Computed values

intermetallic TiRhPtAu (I-4m2, tetragonal), (100) slab, 7.9 Å thick film
functional: r²SCAN
work function: 4.59 eV